Computed values

Q: What does DFT-PBEsol give for ordered Ga0.75Al0.25N (P3m1) ((0001)-plane biaxial strain: +1%)?
A: The lowest optical phonon at the zone centre (negative if imaginary) is 107.5 cm⁻¹.

Task: estimate the SevenNet-0 (machine-learned potential) result for ZnCdCaSb2 (P3m1) ((0001)-plane biaxial strain: +2%).
Answer: volume 28.2 Å³ per atom